DFT results

With ωB97X-D3(BJ), we obtain for gaseous TiOBr (name: bromooxotitanium) a harmonic normal-mode frequency no. 1 of 3 counted from the lowest of 93 cm^-1, a harmonic normal-mode frequency no. 2 of 3 counted from the lowest of 311 cm^-1 and a harmonic normal-mode frequency no. 3 of 3 counted from the lowest of 1081 cm^-1. Calculations on NH₃-covered Si/Ti-terminated C54-TiSi₂(131) (a < b < c setting) (in-plane cell area 1.11 nm²) with RPBE//rev-vdW-DF2 (remark: not checked against measurements) yield an average adsorption energy per adsorbate at a coverage of 0.9 nm⁻² (negative if bound) of -1.03 eV, an average adsorption energy per adsorbate at a coverage of 3.6 nm⁻² (negative if bound) of -0.66 eV, an average adsorption energy per adsorbate at a coverage of 5.4 nm⁻² (negative if bound) of -0.38 eV and an average adsorption energy per adsorbate at a coverage of 6.3 nm⁻² (negative if bound) of -0.27 eV. With HSE06 on r²SCAN geometries, we obtain for a Zn atom (with a share of the trapped electrons; neighbours O at 1.94, 2.14 and 2.19 Å; nearest metal In at 2.58 Å; 3.68 Å from the defect) at interstitial H (charge -1; as a hydroxyl; nearest metals Ga at 2.5 Å, Ga at 2.5 Å, Zn at 2.6 Å, Zn at 3.0 Å and In at 3.3 Å) in amorphous form of InGaZnO₄ (remark: such values missed their lab check; a learned potential made the glass; it may ionize in a larger cell; metals trap two of the electrons, and in HSE06 such forms are almost never as stable as charge +1; includes a lasting rearrangement of the glass) a ⁶⁷Zn NQCC (C_Q) of -23.5 MHz and a quadrupole asymmetry parameter η of 0.80. Calculations on the reaction HfCp2Me2 → C12H15Hf* + H* (by C-H scission; HfCp2Me2 = bis(cyclopentadienyl)dimethylhafnium) at a full inhibitor layer of pyridine (bound by pyridine → pyridine*; 2.5 per nm²) on bare Ru(0001) (1.57 nm² cell) with r²SCAN+rVV10 (remark: not checked against measurements; the inhibitors move aside, over an unknown barrier) yield a transition-state energy relative to the separated reactants of 0.90 eV, an energy barrier with respect to the adsorbed state of 1.72 eV, a TS energy on the inhibited surface relative to that on the uninhibited surface, each at its best site of 2.29 eV and a ΔE_rxn (separated reactants → adsorbed products) of -0.45 eV. Calculations on SiIOC(CH₃)(CHC(CH₃)(O))* → acac* + SiI* on the Si-terminated CoSi₂(111) surface (acac: acetylacetonate) with rev-vdW-DF2 (remark: not checked against measurements) yield a reaction energy with each species adsorbed separately of 0.43 eV. Calculations on gaseous c-Si5H10⁻ (doublet, anion of: cyclopentasilane) with ωB97X-D3(BJ) yield an energy of zero-point vibrations of 2.271 eV. Calculations on polar orthorhombic (Pca21) ZrO2 with Mo on 6.25% of the cation sites and compensating vacancies on 3.12% of the cation sites (stress-free, one quasi-random Zr29Mo2O64 cell, uniform polarization reversal through the tetragonal structure) with r²SCAN (remark: the same calculation in r2SCAN+rVV10 missed its lab check; real films switch at far lower fields) yield an Ec,int from the path's maximum slope, forward direction of 7.9 MV/cm and an intrinsic coercive field from the maximum slope of the switching path, backward of 6.2 MV/cm. With HSE, we obtain for N on Se's site in γ-InSe [R3m] (on the 3a site with 3 In neighbours at a mean 2.65 Å) a N–In nearest-neighbour bond length for charge 0 of 2.14 angstrom, an off-centre displacement of the N atom at charge 0 of 0.64 angstrom, a N–In nearest-neighbour bond length for charge -1 of 2.12 angstrom and an off-centre displacement of the N atom at charge -1 of 0.46 angstrom. Calculations on MoO₂Cl₂ adsorbed on Cl-terminated Si(111), with one Cl on each top Si atom (undissociated, 0.87 molecules/nm²) with r²SCAN+rVV10 yield an E_def(surface) of 0.00 eV, an E(adsorbate in adsorbed geometry) − E(relaxed free adsorbate) of 0.00 eV, an interaction energy of adsorbate and substrate frozen in their adsorbed geometries of -0.31 eV, a nonlocal vdW term of the adsorption energy of -0.22 eV, a zero-point vibrational energy difference upon adsorption of 0.01 eV and a highest harmonic wavenumber of the adsorbate of 1033 cm^-1. With r²SCAN+rVV10//rev-vdW-DF2, we obtain for the reaction Rh(C2H4)2(acac)* → Rh(CH3C(O)CHC(CH2)O)(C2H4)2* + H* on Rh(111) precovered with 23.5 B per nm² (1.57 nm² cell, acac: acetylacetonate) (remark: the same calculation in rev-vdW-DF2 missed its lab check on clean surfaces' barriers; the layer has a lower arrangement that the search missed; the search may have missed a lower arrangement of the layer; the slab's lower magnetic state isn't used) a transition-state energy relative to the gas-phase reactant of -0.83 eV. With ωB97M-V without VV10//ωB97X-D3(BJ), we obtain for gaseous SiH(NCO) (name: hydrido(isocyanato)silicon) a μ_tot of 1.40 D. With ωB97M-V//ωB97X-D3(BJ), we obtain for the gas-phase ion-pair dissociation e⁻ + SiCl₂(C₂H₄) → SiCl(C₂H₄)⁺ (rearranged) + Cl⁻ + e⁻ (remark: not checked against measurements) a 0 K thermochemical threshold energy of 8.05 eV. Calculations on fluorine substituting for a single nickel atom 3.8 Å beneath the nickel-terminated (100) surface of delta-Ni₂Si (shortest axis b, longest axis c, fluorine relaxes out of the lattice site) with rev-vdW-DF2 yield a F z-coordinate relative to the top atoms of the clean slab (positive towards vacuum) of -3.12 angstrom, an off-site displacement of F of 0.88 angstrom, a nearest-neighbor F–Si distance of 1.75 angstrom, a Bader charge of the fluorine atom of -0.90 e and a maximum host-atom displacement of 0.30 angstrom. With ωB97M-V without VV10//ωB97X-D3(BJ), we obtain for gaseous SeH(NMe2) (name: (dimethylamido)hydridoselenium) a μ_tot of 1.37 D. With PBE0-D3(BJ)//ωB97X-D3(BJ), we obtain for gaseous IrO2F (name: fluorodioxoiridium) (remark: not checked against measurements; the double hybrid and the other functionals disagree) a vertical ionisation energy (VIE) of 11.01 eV. Calculations on the reaction Hf(NO3)4 → HfN4O12* (with its ring open) at a full inhibitor layer of butanethiol (bound by BuSH → C4H9* + S* + ½ H2; 2.7 per nm²), less one molecule per cell, on bare W(110) (1.48 nm² cell, gas at 10 Pa) with transition-state theory on r²SCAN+rVV10 (remark: not checked against measurements; a higher saddle may lie on the way; an upper limit; with estimated vibrations) yield a decadic logarithm of the reaction probability per incident molecule at 250 °C of 0.0.